1. Si–N bond scission by aqueous HF/HCl in the SiN_x model cluster SiF<sub>3</sub>-N(SiH<sub>3</sub>)<sub>2</sub>, with 3 extra water molecules treated explicitly, 1 mol L⁻¹ preassembled etchant, via an associative pathway: ωB97M-V/C-PCM//B3LYP-D4 (remark: this method missed its lab check; the change with temperature is unreliable; ωB97M-V's Si-N barriers are far below those from measured etch rates) log10 of the pseudo-first-order Eyring rate constant per bond in s⁻¹ at 80 °C and 1 mol/L preassociated etchant 3.3
2. aqueous cleavage of the Si-Cl bond of Si(OSiH3)(OH)2-Cl (a cluster model of SiO2 with leftover Cl) by water (helped by HF), 3 additional explicit water molecules, 1 M etchant, associative mechanism: PBE0-D3(BJ)/SMD//B3LYP-D4 (remark: this method missed its lab check; the change with temperature is unreliable) log10 of the pseudo-first-order Eyring rate constant per bond in s⁻¹ at 80 °C and 1 mol/L etchant 3.8
3. the aqueous cleavage of the B-N bond of B(OH)2-NHSiH3 (a cluster model of SiBN) by acid hydrolysis with H3O⁺, 3 further explicit waters, etchant at 1 mol/L, associative path: r2SCAN-D4/SMD//B3LYP-D4 (remark: this method missed its lab check; the change with temperature is unreliable) log10 of the pseudo-first-order Eyring rate constant per bond in s⁻¹ at 80 °C and 1 mol/L etchant 3.8, log10 of the pseudo-first-order Eyring rate constant per bond in s⁻¹ at 160 °C and 1 mol/L etchant 3.8
4. hydrolysis of the Si–N bond in the silicon nitride cluster model Si(OH)<sub>3</sub>-NH<sub>2</sub> by water in aqueous solution, microsolvated by 2 additional waters, in pure water, associative channel: LC-ωPBE-D3(BJ)/SMD//B3LYP-D4 (remark: this method missed its lab check; the change with temperature is unreliable; ωB97M-V's Si-N barriers are far below those from measured etch rates) common logarithm of the transition-state theory (TST) rate per bond per second in pure water at 80 °C 3.3, common logarithm of the transition-state theory (TST) rate per bond per second in pure water at 160 °C 3.3
5. Si–O bond cleavage in Si(OSiH<sub>3</sub>)F<sub>2</sub>-OSiH<sub>3</sub> (a cluster model of SiO<sub>2</sub>) by HCl in aqueous solution, with 3 extra water molecules treated explicitly, 1 mol L⁻¹ preassembled etchant, via an associative pathway: ωB97M-V/C-PCM//B3LYP-D4 (remark: this method missed its lab check; the change with temperature is unreliable) log10 of the pseudo-first-order Eyring rate constant per bond in s⁻¹ at 80 °C and 1 mol/L preassociated etchant -3.1
6. the aqueous cleavage of the Si-C bond of SiF3-CH(SiH3)2 (a cluster model of SiC or SiCO) by water, 3 further explicit waters, in pure water, associative path: PBE0-D3(BJ)/SMD//B3LYP-D4 (remark: this method missed its lab check; the change with temperature is unreliable) common logarithm of the transition-state theory (TST) rate per bond per second in pure water at 80 °C -9.6, common logarithm of the transition-state theory (TST) rate per bond per second in pure water at 160 °C -7.0
7. Si–Si bond cleavage by HF in water at the (100)-like Si(OH)<sub>2</sub>-Si edge site of the H-terminated Si10 cage cluster, 3 additional explicit water molecules, 1 M etchant, associative mechanism: PBE0-D3(BJ)/SMD//B3LYP-D4 (remark: this method missed its lab check; the change with temperature is unreliable; the vibrations don't confirm a saddle) log10 of the pseudo-first-order Eyring rate constant per bond in s⁻¹ at 80 °C and 1 mol/L etchant 2.2
8. rupture of the silicon–oxygen bond of the low-k organosilicate model compound Si(OSiH<sub>3</sub>)(CH<sub>3</sub>)<sub>2</sub>-OSiH<sub>3</sub> by H<sub>3</sub>PO<sub>4</sub> in an aqueous medium, direct mechanism with no adduct intermediate, 3 additional explicit waters, etchant concentration 1 mol/L: LC-ωPBE-D3(BJ)/SMD//B3LYP-D4 (remark: this method missed its lab check; the change with temperature is unreliable) log10 of the pseudo-first-order Eyring rate constant per bond in s⁻¹ at 80 °C and 1 mol/L etchant -2.4, log10 of the pseudo-first-order Eyring rate constant per bond in s⁻¹ at 160 °C and 1 mol/L etchant -1.6
9. the aqueous cleavage of the Si-C bond of Si(OH)F2-CH2SiH3 (a cluster model of SiC or SiCO) by acid hydrolysis with H3O⁺, 3 further explicit waters, etchant at 1 mol/L, associative path: ωB97M-V/C-PCM//B3LYP-D4 (remark: this method missed its lab check; the change with temperature is unreliable; probably too high, as the hydronium must stay beside the bond) log10 of the pseudo-first-order Eyring rate constant per bond in s⁻¹ at 80 °C and 1 mol/L etchant -18.2, log10 of the pseudo-first-order Eyring rate constant per bond in s⁻¹ at 160 °C and 1 mol/L etchant -14.5
10. aqueous cleavage of the Si-F bond of Si(OH)3-F by HO2⁻ (keeping its O-O bond), 3 additional explicit water molecules, 1 M etchant, associative mechanism: DLPNO-CCSD(T)/CBS//B3LYP-D4 plus ωB97M-V/SMD solvation (remark: this method missed its lab check; the change with temperature is unreliable) log10 of the pseudo-first-order Eyring rate constant per bond in s⁻¹ at 80 °C and 1 mol/L etchant 7.9
11. the aqueous cleavage of the Al-O bond of AlF2(H2O)-OAl(OH)2(H2O) (a cluster model of Al2O3) by HF2⁻, 3 further explicit waters, etchant at 1 mol/L, a path on which the metal first binds the new group: r2SCAN-D4/SMD//B3LYP-D4 (remark: this method missed its lab check; the change with temperature is unreliable; the metal has fewer neighbors than in many solids, so may react far more easily than its film; the metal may hold too few waters; ωB97M-V's barriers on metals are below measured ones; forms with a further bridge, which can be much lower, were left out) log10 of the pseudo-first-order Eyring rate constant per bond in s⁻¹ at 80 °C and 1 mol/L etchant 8.6
12. the aqueous cleavage of the Si-N bond of SiF3-N(SiH3)2 (a cluster model of silicon nitride) by OH⁻, 3 further explicit waters, etchant at 1 mol/L, associative path: PBE0-D3(BJ)/SMD//B3LYP-D4 (remark: this method missed its lab check; the change with temperature is unreliable; ωB97M-V's Si-N barriers are far below those from measured etch rates) log10 of the pseudo-first-order Eyring rate constant per bond in s⁻¹ at 80 °C and 1 mol/L etchant 0.5
13. breaking of the Si-O bond of Si(OH)<sub>3</sub>-OH with HF as the aqueous etchant, 3 additional explicit water molecules, 1 M etchant, associative mechanism: DLPNO-CCSD(T)/CBS//B3LYP-D4 plus ωB97M-V/SMD solvation (remark: this method missed its lab check; the change with temperature is unreliable) log10 of the pseudo-first-order Eyring rate constant per bond in s⁻¹ at 80 °C and 1 mol/L etchant 0.6
14. aqueous etch step in which water breaks the Ge-H bond of SiGe (modeled as the cluster Ge(GeH<sub>3</sub>)<sub>2</sub>(SiH<sub>3</sub>)-H), extra explicit H2O: 3, medium: pure water, mechanism: direct with no adduct: PBE0-D3(BJ)/SMD//B3LYP-D4 (remark: this method missed its lab check; the change with temperature is unreliable; ωB97M-V's barriers for Ge and SiGe are far above those from measured etch rates) common logarithm of the transition-state theory (TST) rate per bond per second in pure water at 80 °C -16.2, common logarithm of the transition-state theory (TST) rate per bond per second in pure water at 160 °C -12.5
15. aqueous cleavage of the Hf-O bond of Hf(OH)3-OTi(OH)3 (a cluster model of doped or mixed HfO2) by HF with H3O⁺, pathway with the new ligand coordinating to the metal first, 3 additional explicit waters, preformed etchant complex at 1 mol/L: r2SCAN-D4/SMD//B3LYP-D4 (remark: this method missed its lab check; the change with temperature is unreliable; rough, as its top isn't a saddle; the metal has fewer neighbors than in many solids, so may react far more easily than its film; the metal may hold too few waters; ωB97M-V's barriers on metals are below measured ones; forms with a further bridge, which can be much lower, were left out) log10 of the pseudo-first-order Eyring rate constant per bond in s⁻¹ at 80 °C and 1 mol/L preassociated etchant 3.1
16. the aqueous cleavage of the Si-N bond of Si(OSiH3)3-NHSiH3 (a cluster model of silicon oxynitride) by water, 3 further explicit waters, in pure water, associative path: LC-ωPBE-D3(BJ)/SMD//B3LYP-D4 (remark: this method missed its lab check; the change with temperature is unreliable; ωB97M-V's Si-N barriers are far below those from measured etch rates) common logarithm of the transition-state theory (TST) rate per bond per second in pure water at 80 °C -0.3, common logarithm of the transition-state theory (TST) rate per bond per second in pure water at 160 °C 0.1
17. aqueous-phase acidic hydrolysis of the silicon–nitrogen bond by H<sub>3</sub>O⁺ in silicon nitride modeled as the Si(NHSiH<sub>3</sub>)(NH<sub>2</sub>)<sub>2</sub>-NHSiH<sub>3</sub> cluster, 3 additional explicit water molecules, 1 M etchant, associative mechanism: LC-ωPBE-D3(BJ)/SMD//B3LYP-D4 (remark: this method missed its lab check; the change with temperature is unreliable; probably overstates the barrier, as another protonated group would leave first; ωB97M-V's Si-N barriers are far below those from measured etch rates) log10 of the pseudo-first-order Eyring rate constant per bond in s⁻¹ at 80 °C and 1 mol/L etchant 2.6, log10 of the pseudo-first-order Eyring rate constant per bond in s⁻¹ at 160 °C and 1 mol/L etchant 4.2
18. OH⁻ attack on a Si(OSiH<sub>3</sub>)<sub>2</sub>(OH)-OSiH<sub>3</sub> cluster representing SiO<sub>2</sub> with Si–O bond rupture in aqueous medium, 3 additional explicit water molecules, 1 M etchant, associative mechanism: r2SCAN-D4/SMD//B3LYP-D4 (remark: this method missed its lab check; the change with temperature is unreliable) log10 of the pseudo-first-order Eyring rate constant per bond in s⁻¹ at 80 °C and 1 mol/L etchant 2.3
19. cleavage of the Si–N bond of the silicon nitride cluster model Si(NH<sub>2</sub>)<sub>2</sub>F-NHSiH<sub>3</sub> by H<sub>3</sub>PO<sub>4</sub> in aqueous solution, 4 additional explicit water molecules, 1 M etchant, associative mechanism: ωB97M-V/C-PCM//B3LYP-D4 (remark: this method missed its lab check; the change with temperature is unreliable; probably overstates the barrier, as another protonated group would leave first; ωB97M-V's Si-N barriers are far below those from measured etch rates) log10 of the pseudo-first-order Eyring rate constant per bond in s⁻¹ at 80 °C and 1 mol/L etchant 7.0, log10 of the pseudo-first-order Eyring rate constant per bond in s⁻¹ at 160 °C and 1 mol/L etchant 7.6
20. Ge-Si bond-breaking step in wet etching of SiGe (modeled by the GeH(SiH<sub>3</sub>)<sub>2</sub>-SiH<sub>3</sub> cluster) by liquid water, extra explicit H2O: 3, medium: pure water, mechanism: direct with no adduct: LC-ωPBE-D3(BJ)/SMD//B3LYP-D4 (remark: this method missed its lab check; the change with temperature is unreliable; ωB97M-V's barriers for Ge and SiGe are far above those from measured etch rates) common logarithm of the transition-state theory (TST) rate per bond per second in pure water at 80 °C -18.8, common logarithm of the transition-state theory (TST) rate per bond per second in pure water at 160 °C -14.4
21. aqueous oxidation of the Si-Si bond of Si(SiH3)(SnH3)(OH)-SiH3 (a cluster model of SiGeSn) by peracetic acid, stepwise oxidative pathway, 1 M etchant, 3 added explicit waters: PBE0-D3(BJ)/SMD//B3LYP-D4 (remark: this method missed its lab check; the change with temperature is unreliable) log10 of the pseudo-first-order Eyring rate constant per bond in s⁻¹ at 80 °C and 1 mol/L etchant 1.0
22. oxidation of the Si-Si bond in the silicon cluster model SiH<sub>2</sub>(OH)-SiH<sub>3</sub> by H<sub>2</sub>O<sub>2</sub> in aqueous solution, stepwise oxidative pathway, 1 M etchant, 3 added explicit waters: DLPNO-CCSD(T)/CBS//B3LYP-D4 plus ωB97M-V/SMD solvation (remark: this method missed its lab check; the change with temperature is unreliable) log10 of the pseudo-first-order Eyring rate constant per bond in s⁻¹ at 80 °C and 1 mol/L etchant -2.2
23. Ge–O bond cleavage in Ge(OH)F<sub>2</sub>-OGe(OH)<sub>3</sub> (a cluster model of GeO<sub>2</sub>) by HCl in aqueous solution, with 3 extra water molecules treated explicitly, 1 mol L⁻¹ preassembled etchant, via an associative pathway: r2SCAN-D4/SMD//B3LYP-D4 (remark: this method missed its lab check; the change with temperature is unreliable) log10 of the pseudo-first-order Eyring rate constant per bond in s⁻¹ at 80 °C and 1 mol/L preassociated etchant 8.9
24. aqueous cleavage of the Si-Si bond of Si(SiH3)(PH2)(OH)-SiH3 (a cluster model of silicon with phosphorus) by OH⁻, 3 additional explicit water molecules, 1 M etchant, associative mechanism: LC-ωPBE-D3(BJ)/SMD//B3LYP-D4 (remark: this method missed its lab check; the change with temperature is unreliable) log10 of the pseudo-first-order Eyring rate constant per bond in s⁻¹ at 80 °C and 1 mol/L etchant 3.3
25. the aqueous cleavage of the Ge-Si bond of Ge(SiH3)(OH)2-SiH3 (a cluster model of SiGe) by water (helped by NH3), 3 further explicit waters, etchant at 1 mol/L, associative path: ωB97M-V/C-PCM//B3LYP-D4 (remark: this method missed its lab check; the change with temperature is unreliable; ωB97M-V's barriers for Ge and SiGe are far above those from measured etch rates) log10 of the pseudo-first-order Eyring rate constant per bond in s⁻¹ at 80 °C and 1 mol/L etchant -5.2
26. aqueous cleavage of the Ga-O bond of Ga(OH)2(H2O)-OIn(OH)2(H2O) (a cluster model of an oxide of In, Ga, Zn or Sn, such as IGZO or ITO) by H2O2 (keeping its O-O bond), pathway with the entering group first bound to the metal, at 1 M etchant with 3 more explicit waters: LC-ωPBE-D3(BJ)/SMD//B3LYP-D4 (remark: this method missed its lab check; the change with temperature is unreliable; the metal has fewer neighbors than in many solids, so may react far more easily than its film; the metal may hold too few waters; ωB97M-V's barriers on metals are below measured ones; forms with a further bridge, which can be much lower, were left out) log10 of the pseudo-first-order Eyring rate constant per bond in s⁻¹ at 80 °C and 1 mol/L etchant 6.2
27. aqueous cleavage of the B-O bond of B(OH)2-OSi(OH)3 (a cluster model of borosilicate glass) by F⁻ with NH4⁺, with 3 extra water molecules treated explicitly, 1 mol L⁻¹ preassembled etchant, via an associative pathway: ωB97M-V/C-PCM//B3LYP-D4 (remark: this method missed its lab check; the change with temperature is unreliable) log10 of the pseudo-first-order Eyring rate constant per bond in s⁻¹ at 80 °C and 1 mol/L preassociated etchant 3.2
28. hydrolytic B-O cleavage of B(OH)<sub>2</sub>-OSi(OH)<sub>3</sub> (a cluster representing borosilicate glass) by aqueous acid (H<sub>3</sub>O⁺), 1 further explicit water, etchant at 1 mol/L, associative path: r2SCAN-D4/SMD//B3LYP-D4 (remark: this method missed its lab check; the change with temperature is unreliable; with so few waters the separated reactants lie too high, so the etchant seems too reactive) log10 of the pseudo-first-order Eyring rate constant per bond in s⁻¹ at 80 °C and 1 mol/L etchant 0.8, log10 of the pseudo-first-order Eyring rate constant per bond in s⁻¹ at 160 °C and 1 mol/L etchant 1.5
29. cleavage of the Si–H bond in Si(SiH<sub>3</sub>)<sub>2</sub>F-H (Si cluster model) by aqueous OH⁻, 3 additional explicit water molecules, 1 M etchant, associative mechanism: DLPNO-CCSD(T)/CBS//B3LYP-D4 plus ωB97M-V/SMD solvation (remark: this method missed its lab check; the change with temperature is unreliable) log10 of the pseudo-first-order Eyring rate constant per bond in s⁻¹ at 80 °C and 1 mol/L etchant 4.8
30. aqueous cleavage of the Si-N bond of Si(SiH3)(NH2)2-NHSiH3 (a cluster model of silicon-rich nitride) by H3PO4, 3 additional explicit water molecules, 1 M etchant, associative mechanism: LC-ωPBE-D3(BJ)/SMD//B3LYP-D4 (remark: this method missed its lab check; the change with temperature is unreliable; probably overstates the barrier, as another protonated group would leave first; ωB97M-V's Si-N barriers are far below those from measured etch rates) log10 of the pseudo-first-order Eyring rate constant per bond in s⁻¹ at 80 °C and 1 mol/L etchant 3.5, log10 of the pseudo-first-order Eyring rate constant per bond in s⁻¹ at 160 °C and 1 mol/L etchant 5.0
31. Si-Si bond cleavage in Si(SiH<sub>3</sub>)F<sub>2</sub>-SiH<sub>3</sub> (a cluster model of silicon) by F⁻ in aqueous solution, 3 additional explicit water molecules, 1 M etchant, associative mechanism: DLPNO-CCSD(T)/CBS//B3LYP-D4 plus ωB97M-V/SMD solvation (remark: this method missed its lab check; the change with temperature is unreliable) log10 of the pseudo-first-order Eyring rate constant per bond in s⁻¹ at 80 °C and 1 mol/L etchant 2.9
32. aqueous cleavage of the Si-O bond of Si((CH2)3NH2)(OH)2-OSiH3 (a cluster model of a low-k film or a silane's monolayer) by HF2⁻, 3 additional explicit water molecules, 1 M etchant, associative mechanism: PBE0-D3(BJ)/SMD//B3LYP-D4 (remark: this method missed its lab check; the change with temperature is unreliable) log10 of the pseudo-first-order Eyring rate constant per bond in s⁻¹ at 80 °C and 1 mol/L etchant 4.1